Computed values

Q: What does DFT-PBEsol give for skutterudite iridium triantimonide (-2.4% biaxial strain in the (111) plane, other dimensions held)?
A: The E(ε) − E(0) is 24.58 meV/atom and the mean biaxial stress (tension positive) is -6.959 GPa.